We ran r²SCAN on r²SCAN+rVV10 geometries on a surface Si atom (bonded to O and 2 Si, and to F of the adsorbate; 1.5 Å below the adsorbate-free surface's top heavy atom) beside reacted F2 (split into 2 × F (on Si)) on OH- and H-passivated Si(100)-2×1 (one of each per dimer, OH lining one side of the row and H the other) (at a coverage of 0.85/nm²) (remark: other products may be lower) and found that its ground-state partial charge on Si from Bader analysis is 1.48 e and its Bader charge of Si with the core hole (hole charge included) is 0.86 e. When an O atom (bonded to 3 In at 2.05 to 2.18 Å) in InGaZnO4 (amorphous, low density, 5.24 g/cm³) (defect-free, melt-quenched sample 3) is calculated with r2SCAN (remark: such values missed their lab check; a learned potential made the glass), the C_Q(¹⁷O) is 3.02 MHz and the electric field gradient asymmetry parameter is 0.81. We ran r²SCAN+rVV10 on a single Cu adatom at a step along the close-packed direction of Cu(100) (remark: this method missed its lab check on barriers) and found that its terrace migration energy for hopping, upper terrace is 0.618 eV, its migration barrier along the step bottom, by hopping is 0.391 eV, its E_hop for descent over the step (from the upper edge) is 0.899 eV, its excess energy of the hop-down transition state over the terrace-hop transition state is 0.343 eV, its downhill exchange barrier at the step, from the upper edge is 0.608 eV and its Schwoebel barrier for exchange at the step edge (descent saddle less terrace saddle) is 0.052 eV. We ran CCSD(T)//ωB97X-D3(BJ) on the gas-phase dissociation BHBr2 → BBr2 + H (remark: not checked against measurements) and found that its ΔE_diss(0 K) is 4.39 eV.